Simulation summary

Task: estimate the r2SCAN result for Cu1 La3 O6 (012) (P2/m, No. 10) (O termination above O and LaO).
Answer: surface energy σ 1.0 J/m²

Q: What does r2SCAN give for Cs2 Ge1 Li2 O4 (010) (P-1, No. 2) (CsO termination above Li)?
A: The surface energy σ is 0.4 J/m².